1. hydroxylated monoclinic HfO2(-111), with 2.3 terminal OH and 2.3 bridging OH per nm², surface Hf atom (bonded to 6 O, and to Cl of the adsorbate; 1.8 Å below the adsorbate-free surface's top heavy atom) beside intact adsorbed SiMe2Cl2, coverage 0.76 per nm²: HSE06 ΔSCF on r²SCAN+rVV10 geometries (remark: its lab check passed, but had no case like this; partly dissociated, with a bond stretched by over 18%; at best metastable, as a reacted form is lower; less sure for a transition metal in a compound) core-level Hf 4f7/2 binding-energy shift (relative to the substrate's own line) 0.09 eV